Calculated properties

Fe on Ti's site in anatase TiO2 (I41/amd) (charge +2, spin 2, about Cs symmetry, nucleus: Ti with 6 O at 1.89 to 2.03 Å, 3.02 Å from the atom with the most spin) was studied in DD-PBE0 on HSE06 geometries (remark: hardly checked against measurements for such a metal; a lower, rearranged state exists), where its A_iso(⁴⁷Ti) equals -1.37 MHz and its titanium-47 axial hyperfine parameter b, defined by A∥ = a + 2b equals -0.23 MHz.